formula & symmetry & case & method & remark & result \\
\hline
CoGa2 & P21/m, #11 & Cd dopant on a Ga site (Cd_Ga) (11-fold site), 1 of 24 replaced & HSE06 & - & electronic density of states near the Fermi level (within about 0.4 eV) 0.236 states/eV per atom \\
Al2GaRu12 & I4/m, #87 & - & HSE06 & - & electronic density of states near the Fermi level (within about 0.4 eV) 0.823 states/eV per atom \\
orthorhombic strontium digermanide & - & neutral vacancy on the Ge sublattice (V_Ge) (site 3 of 3), 24-site supercell, μ_Ge at the Ge-rich limit & HSE06 & doubtful: it includes the strain energy of another functional's geometry & formation enthalpy 1.26 eV \\
C5Ta3V2 & I4/mmm, #139 & (110) face, 4.3 Å thick film & PET-OMAD-S (machine-learned potential) & - & surface energy 1.67 J/m2 \\
AgZn2AlS4 & I-42m & Hg substituting for Al, 1 in 4 & r²SCAN-L & doubtful & cell spin magnetic moment 0.333 μ_B; highest spin magnetic moment among all atomic sites 0.042 μ_B \\
BaPtP2 & P2/m & neutral Ba vacancy, 32-atom cell & PBEsol & - & electronic density of states near the Fermi level (within about 0.4 eV) 0.274 states/eV per atom \\
NbRhSe2Te2 & Pm, #6 & - & r²SCAN & - & electronic density of states near the Fermi level (within about 0.4 eV) 0.218 states/eV per atom \\
In2TeMoO8 & Cmmm & - & HSE06 & - & CBM effective mass 0.63 m₀ \\
CN6Nb5V2 & P3m1, #156 & P dopant on a N site (P_N) (site 2 of 6), x_P = 5.56% & PBEsol+DMFT & - & largest screened d-shell local moment in the paramagnetic phase 0.096 μ_B; largest instantaneous d-electron local moment 1.721 μ_B \\
O5PdSe2 & C2/c, #15 & Ag dopant on a Pd site (Ag_Pd), 1 of 4 replaced & HSE06 & - & calculated gap between the highest occupied and lowest unoccupied levels 1.828 eV; cell spin magnetic moment 1 μ_B; highest spin magnetic moment among all atomic sites 0.484 μ_B \\
C5Ta2Zr4 & C2/m, #12 & (110) face, 9.3 Å thick film & r²SCAN & - & WF 2.70 eV \\
Fe2Pt & I41/amd & (001) surface, 16.9 Å film & EV93 & - & WF 4.18 eV \\
TiPd2Zn & I4/mmm & V substituting for Ti, 1 in 8 & r²SCAN & doubtful: the average over energy may be far from the value at the Fermi level itself, and can even change the other way & electronic density of states near the Fermi level (within about 0.4 eV) 0.515 states/eV per atom \\
GaPdRh & I4mm, #107 & neutral Rh-on-Ga antisite (Rh_Ga), 27-atom supercell, elemental reference states & LDA & doubtful: it includes the strain energy of another functional's geometry & formation enthalpy 2.18 eV \\
Ge5Si & P31m, #157 & P dopant on a Si site (P_Si), 1 of 6 replaced & optPBE-vdW & doubtful & substitutional energy 0.15 eV \\
Ge4Ir2Ni & C2/m, #12 & (001) face, 11.1 Å thick film & HSE06 & - & electronic density of states near the Fermi level (within about 0.2 eV) 0.353 states/eV per atom \\